β′-MoO3, wavelength: 355, thickness: 2000, diameter: 50, bias: 3, gap: HSE06, bands: semilocal, permittivity: 178 / AMSET (on r2SCAN's bands) (remark: with an input set by hand) / electron mobility (μ_e) in the PD 35.6 cm²/(V s) / μ_p in the photodiode 6.6 cm²/(V s)
MgTa2N4 (#63) / AMSET (on r2SCAN's bands) / electron mobility (μ_e) in the PD 109.3 cm²/(V s) / μ_p in the photodiode 197.4 cm²/(V s)
MgSnSbAs (#24), wavelength: 850, thickness: 1000, diameter: 20, bias: 1, gap: HSE06, bands: hse06 / AMSET (on HSE06's bands) / electron mobility (μ_e) in the PD 2382.7 cm²/(V s) / μ_p in the photodiode 209.1 cm²/(V s)
HgGaAsCl2 (#70), wavelength: 355, thickness: 2000, diameter: 80, bias: 5, gap: HSE06, bands: semilocal / AMSET (on r2SCAN's bands) / electron mobility (μ_e) in the PD 54.4 cm²/(V s) / μ_p in the photodiode 1.6 cm²/(V s)
LaGaSnO5 (#55), wavelength: 193, thickness: 1200, diameter: 40, bias: 3, gap: HSE06, bands: semilocal / AMSET (on r2SCAN's bands) / electron mobility (μ_e) in the PD 108.9 cm²/(V s) / μ_p in the photodiode 4.0 cm²/(V s)
BiIn2S4 (P4/nnc), wavelength: 355, thickness: 2000, diameter: 80, bias: 5, gap: HSE06, bands: semilocal / AMSET (on r2SCAN's bands) / electron mobility (μ_e) in the PD 5.1 cm²/(V s) / μ_p in the photodiode 3.5 cm²/(V s)
CdGeSe3 (#20), wavelength: 470, thickness: 500, diameter: 20, bias: 1.2, gap: HSE06, bands: semilocal / AMSET (on r2SCAN's bands) / electron mobility (μ_e) in the PD 134.4 cm²/(V s) / μ_p in the photodiode 7.3 cm²/(V s)
Lu4Ga2O9 (#14), wavelength: 213, thickness: 1200, diameter: 40, bias: 3, gap: HSE06, bands: semilocal / AMSET (on r2SCAN's bands) / electron mobility (μ_e) in the PD 51.6 cm²/(V s) / μ_p in the photodiode 3.2 cm²/(V s)
CoAuO2 (R-3m), wavelength: 530, thickness: 600, diameter: 10, bias: 0.5, gap: HSE06, bands: semilocal / AMSET (on r2SCAN+U's bands) / electron mobility (μ_e) in the PD 372.9 cm²/(V s) / μ_p in the photodiode 306.6 cm²/(V s)
BaCd2Zn2Se4S (#115), wavelength: 355, thickness: 2000, diameter: 80, bias: 5, gap: HSE06, bands: semilocal / AMSET (on r2SCAN's bands) / electron mobility (μ_e) in the PD 81.4 cm²/(V s) / μ_p in the photodiode 6.9 cm²/(V s)
PbSe3 (P21/m) / AMSET (on HSE06's bands) / electron mobility (μ_e) in the PD 152.4 cm²/(V s) / μ_p in the photodiode 206.6 cm²/(V s)
Mg5ZnSn6Sb12 (#82), wavelength: 850, thickness: 1000, diameter: 20, bias: 1, gap: HSE06, bands: hse06 / AMSET (on HSE06's bands) / electron mobility (μ_e) in the PD 5709.7 cm²/(V s) / μ_p in the photodiode 431.1 cm²/(V s)